Simulation summary

DFT-r2SCAN gives KSO4 (space group P-1) a bulk modulus of 23 GPa.
PET-OMAD-S (machine-learned potential) predicts that ordered ZnS0.625Te0.375 (space group Cm) has a bulk modulus of 62 GPa.
DFT-r2SCAN predicts that ordered Sn0.25Ge0.75S0.25Te0.75 (space group Pm) has a bulk modulus of 32 GPa.
PET-OMat-S (machine-learned potential) predicts that AlVNb2O8 (space group Cm) has a bulk modulus of 163 GPa.
BLYP predicts that NaAg3ZrSe4 (space group P-43m) has a bulk modulus of 24 GPa.
DFT (LDA) predicts that CaPdCuGa2 (space group I-4m2) has a bulk modulus of 84 GPa.
DFT-PBEsol predicts that ordered MgTe0.25S0.75 (space group Cm) has a bulk modulus of 50 GPa.
MACE-MPA-0 (machine-learned potential) gives TaV5N10 (space group Cm) a bulk modulus of 132 GPa.